{"compound": "HfO2 (amorphous) contacted on both sides by TiN(001)", "system": "Hf atom (bonded to 5 O at 2.02 to 2.13 Å and 1 N at 2.19 Å; 2.3 Å into the amorphous HfO2 from the electrode's outer plane) in a stack", "method": "LAK ΔSCF on r²SCAN geometries", "remark": "atoms' shifts narrowly missed their lab check; one small model of the interface; the stack has a lower, rebuilt form; a final state screened by an electron from the metal, up to 1 eV under the poorly screened one; the oxide's binding energies are probably too high", "offset of the solid's Fermi-referenced Hf 4f binding energy from the vacuum-referenced Hf 4f ionization energy of gaseous HfF4 [eV]": -8.86}